Calculated properties

Within transition-state theory on HSE06-D3(BJ)//r²SCAN+rVV10, bis(acetylacetonato)dicarbonylruthenium adsorbed on a full inhibitor layer of acetic acid (bound by AcOH + OH* → C2H3O2* + H2O; 3.4 per nm²) on amorphous SiO₂ surface with an OH density of 4.1 nm⁻² (1.45 nm² slab cell, gas phase at 10 Pa) (remark: not checked against measurements; crowded by its periodic images; one patch of a glass that a learned potential made; the slab has a lower form; with estimated vibrations) is found to have a lg θeq for molecular adsorption at 250 °C, with no reactions considered of -5.5.